Simulation summary

BaClI (C2/m)
functional: rev-vdW-DF2
density: 4.015 g cm⁻³
average nearest-neighbor distance: 3.206 angstrom
lattice constant a: 11.55 angstrom
b: 5.079 angstrom
c-axis lattice parameter: 8.697 angstrom
cell angle beta (conventional cell): 103.7 degrees
lab value: BaClI (Pnma): density = 4.6 g/cm³ (Eu-doped)

rhombohedral ZnCd3Se2Te2 (R3m, rhombohedral)
functional: PET-OMat-S (machine-learned potential)
V/N: 31 Å³/atom

CsRbNiF5 (Imm2)
functional: r²SCAN
remark: doubtful
m_h* (harmonic average over directions): 6.399 m0

Sc3CoAg2 (Cmmm), -1.2% biaxial strain in the (001) plane
functional: HISS
mean density of states in a window of roughly ±0.4 eV centred on E_F: 0.509 states/eV per atom
elastic strain energy: 1.898 meV atom⁻¹
average in-plane normal stress (+ tensile, − compressive): -1.350 GPa

WPt5 (P4/mmm), at 20 GPa
functional: r²SCAN
V/N: 14 Å³/atom

hexagonal NiTe2 (P63/mmc, hexagonal)
functional: vdW-DF3-opt2
remark: doubtful: it includes the strain energy of another functional's geometry
relative energy vs. the R-3m polymorph: 72.94 meV atom⁻¹

TaMo7 (P4/mmm)
functional: MS-PBEl
calculated E_gap: 0.0 eV

In2S3 (R-3c), -0.75% uniaxial strain along [0001]
functional: r²SCAN
calculated E_gap: 1.0 eV
lab value: unstrained In2S3 (I41/amd): band gap = 2.1 eV

orthorhombic Al2PAs (Pmn21, orthorhombic), -2.4% strain applied along the [010] axis
functional: vdW-DF-cx
m_e*: 0.33 m0

trigonal Lu3PBi2 (P-3m1, trigonal)
functional: r²SCAN
formation enthalpy: -1.2 eV/atom

triclinic Ni4RuCo3Si4 (P-1, triclinic), -1% equibiaxial strain in (100)
functional: r2SCAN+SOC
mean density of states in a window of roughly ±0.4 eV centred on E_F: 0.749 states/eV per atom

BaCaHf2O6 (P4/mmm)
functional: v2-sregTM
remark: doubtful
m_h* (harmonic average over directions): 1.263 m0